With DFT-PBEsol, we obtain for the (010) surface of Y<sub>2</sub>PdGe in No. 38 (7.7 Å film) a density of states within about 0.2 eV of the Fermi level of 0.815 states/eV per atom. With MACE-MPA-0 (machine-learned potential), we obtain for the (010) surface of BaSnS<sub>3</sub> in No. 62 (7.9 Å film) a surface energy of 0.3 J/m2.